DFT results

| crystal | space group | system | lab value | method | result |
|---|---|---|---|---|---|
| VSnMnO6 | P2/c, no. 13 | - | - | r²SCAN+U+rVV10 | density 5.64 g/cm³; energy above competing phases 26 meV/atom |
| In2Ge2S3 | R3m, no. 160 | - | - | r²SCAN+rVV10 | density 4.72 g/cm³; energy above competing phases 48 meV/atom; cohesive energy 3.74 eV/atom |
| RuTlO4 | Imma, no. 74 | - | - | DFT-r2SCAN | density 7.96 g/cm³; energy above competing phases 111 meV/atom; cohesive energy 4.14 eV/atom |
| CuIn3Si2 | P-1 | - | - | DFT-r2SCAN | density 5.86 g/cm³; energy above competing phases 51 meV/atom; cohesive energy 3.39 eV/atom; states at Fermi level 0.24 per eV per atom |
| CrC3O6 | R-3c, no. 167 | - | - | r²SCAN+U+rVV10 | density 2.31 g/cm³; energy above competing phases 73 meV/atom |
| ZrZn3S5 | Pnma, no. 62 | - | - | r²SCAN+rVV10 | density 4.08 g/cm³; energy above competing phases 22 meV/atom; cohesive energy 4.16 eV/atom |
| Ti2O3 | Fddd | - | Ti2O3 (R-3c): density 4.53 g/cm³ (298 K), cohesive energy 6.666 eV per atom | DFT-r2SCAN | density 4.52 g/cm³; energy above competing phases 45 meV/atom; cohesive energy 6.69 eV/atom; states at Fermi level 0.39 per eV per atom |
| MoC2 | P321, no. 150 | spin-restricted | - | DFT-r2SCAN | density 7.48 g/cm³; cohesive energy 6.84 eV/atom; states at Fermi level 0.20 per eV per atom |
| Ga2SiS5 | P21 | - | - | r²SCAN+rVV10 | density 3.19 g/cm³; energy above competing phases 26 meV/atom; cohesive energy 4.05 eV/atom |
| V6Si4O13F2 | P-1 | - | - | r²SCAN+rVV10 | density 3.90 g/cm³; energy above competing phases 40 meV/atom; cohesive energy 6.25 eV/atom |
| manganese orthotitanate (Mn2TiO4) | Imma, no. 74 | - | Mn2TiO4 (β, cubic spinel, Fd-3m): density 4.49 g/cm³ (X-ray density) | r²SCAN+U | density 4.51 g/cm³; energy above competing phases 25 meV/atom |
| TiGeF6 | R-3, no. 148 | - | - | DFT-r2SCAN | density 2.79 g/cm³; energy above competing phases -4 meV/atom; cohesive energy 4.80 eV/atom |